TASK predicts that an O vacancy with 2 N in place of 2 O beside it near the interface of amorphous HfO2 on amorphous In2O3 (2.4 Å into the amorphous In2O3 from interface 1) (remark: one site in one model; one charge is only metastable; the defect moves or rebonds away from this site; a nearby site is lower; a lower state of another sort isn't counted; an unsure charge correction; the same calculation in HSE06 missed its lab check) has an E(+5/+4) − E$_V$, with E$_V$ of amorphous In$_2$O$_3$ of 3.81 eV.